First-principles data

monoclinic PtS<sub>2</sub>Se<sub>2</sub>W [C2/m] by r2SCAN+rVV10 => mean atomic volume 20.6 Å^3/atom